According to r2SCAN+rVV10, the BF3 + bare rutile SnO2(110) system (coverage 0.78 × 10¹⁴ cm⁻², molecular state) (remark: at best metastable, as a reacted form is lower in r2SCAN+rVV10) has a shortest F(adsorbate)-Sn(surface) bond length of 2.20 Å, a shortest B(adsorbate)-O(surface) bond length of 1.53 Å and a largest change in B-F bond length on adsorption of 0.141 Å.